Simulation summary

Compound & Case & Theory & Remark & Result \\
\hline
Ni(dmap) adsorbed on Ni/Si-terminated NiSi(010) (axes b < a < c) & dmap: 1-dimethylamino-2-propoxide & rev-vdW-DF2 & this method missed its lab check & formation energy (against Ni(s), CH4(g), H2O(g), NH3(g) and H2(g)) 1.66 eV \\
interstitial H near the interface of SiO2 on the polar faces of 4H-SiC & 1.2 Å into the amorphous SiO2 from interface 1, the Si face, (0001), of 4H-SiC against SiO2, bonded to 1 C at charge +2, bonded to 1 Si at charge -1, Fermi level at the VBM of 4H-SiC, against H2 molecules & HSE & one site in one model; includes a wider rearrangement of the stack; not checked against measurements & formation energy (charge +2) -1.81 eV; formation energy (charge -1) 2.25 eV \\
adsorbed SiH₂I on the Si-terminated (011) facet of PtSi (axes chosen so that b < a < c) & - & RPBE//rev-vdW-DF2 & the same calculation in rev-vdW-DF2 missed its lab check & formation energy (against SiH4(g), HI(g) and H2(g)) -1.23 eV \\
peroxo species hosting self-trapped holes (charge state +2) in reduced-density a-InGaZnO₄ (4.75 g/cm³) & on atoms within a few Å of an O site at the top of the valence band, originally bonded to Zn at 2.00 Å, Zn at 2.07 Å, Zn at 2.18 Å, In at 2.20 Å, Fermi level at the conduction band minimum, against the perfect film & HISS & a learned potential made the glass; not checked against measurements, and a related check on crystals missed; one site in one model & formation energy (charge +2) 4.95 eV \\
atomic Co adsorbed on Co/Si-terminated CoSi(100) precovered with 15.4 Si per nm² & 1.17 nm² surface supercell & optB88-vdW//rev-vdW-DF2 & the same calculation in rev-vdW-DF2 missed its lab check on clean surfaces; the surface itself rearranges; the layer rearranges into a higher form than its reference, and a lower one may exist & formation energy (against Co(s)) -1.14 eV; change in adsorption energy from the clean surface (positive if weaker) -2.22 eV \\
interstitial H near SiO₂ on Si-strained Si₀.₇₅Ge₀.₂₅(001) & 1.0 Å into the Si0.75Ge0.25 from interface 2, bonded to 1 O at charge +1, bonded to 1 Si at charge -1, Fermi level at the VBM of Si0.75Ge0.25, against H2 molecules & HISS & one site in one model; probably a metastable form; not checked against measurements & formation energy (charge 0) 1.60 eV \\
Mo(NH2)Cl adsorbed on Mo/N-terminated β-Mo2N(001) & - & RPBE//rev-vdW-DF2 & the same calculation in rev-vdW-DF2 missed its lab check; the program warned about an electronic state & formation energy (against Mo(s), HCl(g), NH3(g) and H2(g)) -1.12 eV \\
SiHF* on Si/Ti-terminated Ti₅Si₃(0001) & - & RPBE//rev-vdW-DF2 & the same calculation in rev-vdW-DF2 missed its lab check; the program warned about an electronic state & formation energy (against HF(g), SiH4(g) and H2(g)) -1.80 eV \\
Ti(CH3CH(CH3)O)(NH2) adsorbed on N/Ti-terminated TiN(100) & - & optB88-vdW//rev-vdW-DF2 & the same calculation in rev-vdW-DF2 missed its lab check & formation energy (against Ti(s), CH4(g), H2O(g), NH3(g) and H2(g)) -0.88 eV \\
cyclo[CH₂CH₂CH₂CH₂CH₂CH]/CsCl-type RuSi(110) (Ru/Si termination) & - & r2SCAN+rVV10//rev-vdW-DF2 & the same calculation in rev-vdW-DF2 missed its lab check & formation energy (against CH4(g) and H2(g)) 4.54 eV \\
intact O₂ molecule in the interstitial space of amorphous In–Ga–Zn oxide (In/Ga/Zn = 1/3/6) & EF = E_CBM, with respect to O₂(g), site bordering a void, geometry at charge 0: spin-triplet O₂, both O atoms without metal bonds & r²SCAN & a learned potential made the glass; not checked against measurements, and a related check on crystals missed; without dispersion; one site in one model & formation energy (charge 0) 0.20 eV; formation energy (charge -1) 0.00 eV; formation energy (charge -2) -0.41 eV \\
Ru(CH₂CHCHCH₂)/Ru(0001) adsorption system & - & rev-vdW-DF2 & this method missed its lab check & formation energy (against Ru(s), CH4(g) and H2(g)) 3.79 eV \\
interstitial oxygen in amorphous indium zinc oxide (In:Zn = 1:2) & at a site where it rests at charge 0 as a peroxide ion, with O bonded to In at 2.23 Å, In at 2.32 Å, and O bonded to In at 2.19 Å, In at 2.29 Å, In at 2.41 Å, Fermi level at the conduction band minimum, against ½O2 & HSE06 (relaxed in HSE06) & a learned potential made the glass; not checked against measurements, and a related check on crystals missed; one site in one model & formation energy (charge 0) 0.81 eV; formation energy (charge -1) 0.40 eV; formation energy (charge -2) -0.67 eV \\
SiH₂* on Co/Si-terminated CoSi₂(110) & - & RPBE//rev-vdW-DF2 & the same calculation in rev-vdW-DF2 missed its lab check & formation energy (against SiH4(g) and H2(g)) -0.38 eV \\
CH₂CHCH/Rh(111) adsorption system & - & r2SCAN+rVV10//rev-vdW-DF2 & the same calculation in rev-vdW-DF2 missed its lab check; the slab's lower magnetic state isn't used & formation energy (against CH4(g) and H2(g)) 2.42 eV \\
Hf(HI)NI* on Hf/N-terminated HfN(100) & - & rev-vdW-DF2 & this method missed its lab check; the program warned about an electronic state & formation energy (against Hf(s), HI(g), NH3(g) and H2(g)) -3.25 eV \\
one N atom replacing one O atom in a-Ga₂O₃ & O site originally coordinated by three Ga at 1.86, 1.86 and 1.91 Å, Fermi level at the CBM, relative to ½N₂ and ½O₂ & DD-PBE0 & a learned potential made the glass; not checked against measurements, and a related check on crystals missed; one site in one model; includes a lasting rearrangement of the glass & formation energy (charge +1) 6.14 eV \\
surface-bound CH₃CH(CH₃)O on silicon-terminated C54-TiSi₂(111) & - & RPBE//rev-vdW-DF2 & the same calculation in rev-vdW-DF2 missed its lab check & formation energy (against CH4(g), H2O(g) and H2(g)) 2.26 eV \\
Si(CH₃)₃/Ir(111) adsorption system & - & RPBE//rev-vdW-DF2 & the same calculation in rev-vdW-DF2 missed its lab check & formation energy (against CH4(g), SiH4(g) and H2(g)) 0.61 eV \\
(CH3)3CNH adsorbed on Si-terminated Mo5Si3(110) & - & r2SCAN+rVV10//rev-vdW-DF2 & the same calculation in rev-vdW-DF2 missed its lab check & formation energy (against CH4(g), NH3(g) and H2(g)) 1.52 eV \\
single hydrogen atom at an oxygen vacancy site in amorphous In-Ga-Zn oxide, cation ratio In:Ga:Zn = 3:2:1 & mean over sites, Fermi level at the conduction band minimum, against ½O₂ and ½H₂ & DD-PBE0 & a learned potential made the glass; not checked against measurements; some of its traps are shallow in r2SCAN, and may ionise in a larger cell & formation energy (charge -1) 4.23 eV \\
cyclo[C(CH2CH3)(SiCl)CHCHCHCH] adsorbed on Ni-terminated δ-Ni2Si(100) (axes b < a < c) & - & r2SCAN+rVV10//rev-vdW-DF2 & the same calculation in rev-vdW-DF2 missed its lab check & formation energy (against CH4(g), SiH4(g), HCl(g) and H2(g)) 4.57 eV \\
interstitial H near the interface of Si4O5N2 on Si(001) & 1.3 Å into the Si from interface 1, bonded to 1 Si at charge +1, bonded to 1 Si at charge -1, Fermi level at the VBM of Si, against H2 molecules & HISS & one site in one model; includes a wider rearrangement of the stack; not converged with the cell's size; its depth differs with its charge; not checked against measurements & formation energy (charge -1) 1.04 eV \\
c-CCCHCHCH/Mo(110) & - & r2SCAN+rVV10//rev-vdW-DF2 & the same calculation in rev-vdW-DF2 missed its lab check & formation energy (against CH4(g) and H2(g)) 4.63 eV \\